Calculations on a (001)-oriented CuMgP surface in P4/nmm (film 6.1 angstroms in thickness) with LAK (remark: doubtful: it includes the strain energy of another functional's geometry) yield a specific surface energy of 0.76 J m-2.
Calculations on a (11-20)-oriented AcNaTe2 surface in R-3m (film 4.7 angstroms in thickness) with r2SCAN yield a specific surface energy of 0.49 J m-2.
With r2SCAN, we obtain for a (100)-oriented GaZn3Ca surface in I4mm (film 8.3 angstroms in thickness) a specific surface energy of 1.01 J m-2.
With PET-OMat-S (machine-learned potential), we obtain for a (010)-oriented Ni3Si4 surface in C2/m (film 5.4 angstroms in thickness) a specific surface energy of 1.63 J m-2.
Calculations on a (11-20)-oriented Zn3CdTe4 surface in R3m (film 6.5 angstroms in thickness) with PBEsol yield a specific surface energy of 0.31 J m-2.
Calculations on a (100)-oriented Ni3Fe2Mn surface in P4/nmm (film 5.2 angstroms in thickness) with PET-OMat-S (machine-learned potential) yield a specific surface energy of 2.31 J m-2.
Calculations on a (100)-oriented Bi4Ni surface in P4/nbm (film 13.0 angstroms in thickness) with r2SCAN (remark: doubtful) yield a specific surface energy of 0.39 J m-2.
Calculations on a (101)-oriented Sn2Ta surface in I4/mcm (film 8.6 angstroms in thickness) with HSE06 (remark: doubtful: it includes the strain energy of another functional's geometry) yield a specific surface energy of 1.12 J m-2.
With MACE-MPA-0 (machine-learned potential), we obtain for a (001)-oriented Cu2NiLa surface in P-1 (film 12.0 angstroms in thickness) a specific surface energy of 0.79 J m-2.
Calculations on a (101)-oriented CuScOS surface in P4/nmm (film 9.9 angstroms in thickness) with HISS (remark: doubtful: it includes the strain energy of another functional's geometry) yield a specific surface energy of 0.30 J m-2.
Calculations on a (100)-oriented ZnRuBaP surface in P4/nmm (film 5.9 angstroms in thickness) with BEEF-vdW (remark: doubtful: it includes the strain energy of another functional's geometry) yield a specific surface energy of 0.90 J m-2.
Calculations on a (001)-oriented W5V2 surface in C2/m (film 6.9 angstroms in thickness) with PBEsol yield a specific surface energy of 4.09 J m-2.
With optPBE-vdW, we obtain for a (110)-oriented ZnLi2Si surface in F-43m (film 8.5 angstroms in thickness) (remark: doubtful: it includes the strain energy of another functional's geometry) a specific surface energy of 0.74 J m-2.
Calculations on a (010)-oriented BiY3Te2 surface in C2/m (film 13.0 angstroms in thickness) with r2SCAN+SOC (remark: doubtful: it includes the strain energy of another functional's geometry) yield a specific surface energy of 0.74 J m-2.
Calculations on the (010) surface of Ru3NiAl6 in Amm2 (8.6 Å film) with r2SCAN yield a specific surface energy of 1.89 J m-2.
With PBEsol, we obtain for a (001)-oriented Ag2Se surface in Pnma (film 13.8 angstroms in thickness) a specific surface energy of 0.36 J m-2.
With r2SCAN, we obtain for a (001)-oriented Sn4CdSe5 surface in I4/mmm (film 14.7 angstroms in thickness) a specific surface energy of 0.27 J m-2.
Calculations on the (001) surface of Hf2CrN3 in Immm (9.2 Å film) with HSE06 (remark: doubtful: it includes the strain energy of another functional's geometry) yield a specific surface energy of 2.86 J m-2.
With r2SCAN+D3(BJ), we obtain for a (11-20)-oriented InBSb2 surface in P3m1 (film 6.1 angstroms in thickness) (remark: doubtful: it includes the strain energy of another functional's geometry) a specific surface energy of 0.23 J m-2.
Calculations on a (010)-oriented AlLa2Si surface in Pmc21 (film 12.1 angstroms in thickness) with r2SCAN yield a specific surface energy of 1.13 J m-2.
Calculations on a (110)-oriented CuKH2 surface in C2/m (film 12.5 angstroms in thickness) with PBEsol yield a specific surface energy of 0.46 J m-2.
With LDA, we obtain for a (110)-oriented CuIrO4 surface in I41md (film 4.4 angstroms in thickness) (remark: doubtful: it includes the strain energy of another functional's geometry) a specific surface energy of 1.52 J m-2.
With PBEsol, we obtain for a (100)-oriented IrF4 surface in Fdd2 (film 9.4 angstroms in thickness) (remark: doubtful) a specific surface energy of 0.58 J m-2.
Calculations on the (010) surface of Ba2ZnAl2 in Immm (6.8 Å film) with vdW-DF (remark: doubtful: it includes the strain energy of another functional's geometry) yield a specific surface energy of 0.79 J m-2.
Calculations on a (100)-oriented Al5Pd2Zr surface in I4/mmm (film 10.2 angstroms in thickness) with r2SCAN+D3(BJ)-ATM yield a specific surface energy of 1.92 J m-2.
Calculations on the (11-20) surface of Co2NiAl4 in R3m (4.1 Å film) with PBEsol yield a specific surface energy of 1.93 J m-2.
With r2SCAN, we obtain for a (010)-oriented Ga6Ag5Mg surface in C2/m (film 4.4 angstroms in thickness) a specific surface energy of 0.88 J m-2.
With SevenNet-l3i5 (machine-learned potential), we obtain for a (10-10)-oriented Ni2CoRu surface in R-3m (film 5.9 angstroms in thickness) a specific surface energy of 2.33 J m-2.
With EAM (force field), we obtain for a (001)-oriented Au8Ni surface in I4/mmm (film 6.0 angstroms in thickness) a specific surface energy of 1.06 J m-2.
Calculations on a (110)-oriented ZnPdZrMg surface in F-43m (film 13.7 angstroms in thickness) with PBEsol yield a specific surface energy of 1.58 J m-2.
With r2SCAN, we obtain for a (110)-oriented CrW3V4 surface in P4/mmm (film 8.5 angstroms in thickness) a specific surface energy of 3.07 J m-2.
With PBEsol, we obtain for a (110)-oriented Zn4Ag4Au5 surface in I4/m (film 14.2 angstroms in thickness) a specific surface energy of 1.16 J m-2.